Compound; System; Functional; Remark; Result
bare Co(0001) slab; "reaction [C5H7O2]* + Ru(tmm)(CO)3 → [C5H7O2]Ru(tmm)(CO)2* + CO (Ru(tmm)(CO)3 = tricarbonyl(trimethylenemethane)ruthenium) at a full inhibitor layer of acetylacetone (enol) (bound by Hacac → C5H7O2* + ½ H2; 2.7 per nm²), in-plane cell area 1.47 nm²"; r2SCAN+rVV10; an unconfirmed saddle; "transition-state Ru–O distance (reacting atoms) 2.67 angstrom; transition-state Ru–C distance (reacting atoms) 2.62 angstrom"
bare Cu(111) slab; "reaction RuO4 → RuO3* + O* at a full inhibitor layer of 1,2,4-triazole (bound by triazole → C2H2N3* + ½ H2; 5.4 per nm²), less one molecule per cell,, in-plane cell area 1.48 nm²"; r2SCAN+rVV10; "an unconfirmed saddle; the inhibitors move aside, over an unknown barrier"; "transition-state Ru–O distance (reacting atoms) 2.43 angstrom; transition-state Ru–Cu distance (reacting atoms) 2.67 angstrom; transition-state O–Cu distance (reacting atoms) 1.90 angstrom"